DFT results

Crystal	Space group	Method	Formation energy [eV per atom]
intermetallic ThHg3	P63/mmc, #194	r2SCAN meta-GGA	-0.31
ClGdH	R-3m, #166	r2SCAN+rVV10	-1.65
ordered Mg0.5Hg0.25Cd0.25S	I-42m, #121	r2SCAN meta-GGA	-1.07
C2GeHf3	P63/mmc, #194	r2SCAN meta-GGA	-0.98
intermetallic CoNi6Pt	P-6m2, #187	r2SCAN meta-GGA	0.01
intermetallic Ti8FeRh3	P4/mmm, #123	r2SCAN meta-GGA	-0.52
Ca2LaAg4	Immm	r2SCAN meta-GGA	-0.28
ordered FeTe1.5Se0.5	Pm, #6	r2SCAN meta-GGA	-0.10
intermetallic Mg2MnRh9	P4/mmm, #123	r2SCAN meta-GGA	-0.20
barium vanadium chloride Ba2VCl6	P21/c, #14	r2SCAN+U+rVV10	-2.51
Sr2ZnGa7	P-4m2	r2SCAN meta-GGA	-0.47
barium yttrium titanium oxide Ba3YTi2O9	P-3m1, #164	r2SCAN meta-GGA	-3.29